Compound & Case & Method & Remark & Zinc-67 quadrupolar coupling C_Q [MHz] & η (EFG) \\
\hline
amorphous InGaZnO₄ (a-InGaZnO₄) & Zn atom (with a share of the trapped electrons; neighbours O at 1.99, 2.02 and 2.03 Å; nearest metal In at 2.55 Å; 5.51 Å from the defect) at interstitial H (charge -1; as a hydroxyl; nearest metals Zn at 2.5 Å, Ga at 2.6 Å, Ga at 2.6 Å, Zn at 2.7 Å and In at 3.0 Å) & HSE06 on r2SCAN geometries & such values missed their lab check; a learned potential made the glass; it may ionize in a larger cell; metals trap two of the electrons, and in HSE06 such forms are almost never as stable as charge +1; includes a lasting rearrangement of the glass & -13.1 & 0.38 \\